Within r²SCAN+rVV10, substitutional Rh on the Co site in tetragonal IrCo2Ni in P4/mmm, No. 123 (1 in 16) is found to have a mean density of states in a window of roughly ±0.4 eV centred on E_F of 0.858 states/eV per atom, a degree of spin polarisation around E_F of -37.10 %, a total magnetic moment per cell of 43.18 μ_B and a largest local magnetic moment (spin contribution) of 2.115 μ_B.